Crystal; Space group; System; Method; Remark; Interaction energy of the pair (negative for attraction) [eV]
Ge8RuSi7; P-4m2, No. 115; far pair; GFN1-xTB (tight binding); -; 0.065
chromium lithium silicide (Cr9Li2Si16); C2, No. 5; middle pair; GAM; doubtful: it includes the strain energy of another functional's geometry; 0.194
Ag2In9Pb; C2/m; far pair; HSE; doubtful: it includes the strain energy of another functional's geometry; -0.096
Sn2Ge2BSi7; P1; middle pair; LDA; doubtful: the reference from which the result counts may be unsound; 0.154
MgGa5AlN2P5; P1; middle pair; WC; doubtful: it includes the strain energy of another functional's geometry; -0.783
cobalt aluminum germanide (Co7Al11Ge); P-1, No. 2; far pair; vdW-DF2; doubtful: it includes the strain energy of another functional's geometry; 0.045
Co-Ga-Ni compound Co8Ga7Ni; I4/mmm, No. 139; close pair; r2SCAN+rVV10; doubtful: it includes the strain energy of another functional's geometry; -0.340
In3Ga21Te10Br2S12; P31m; middle pair; PBEsol+D3(BJ); doubtful: it includes the strain energy of another functional's geometry; 0.206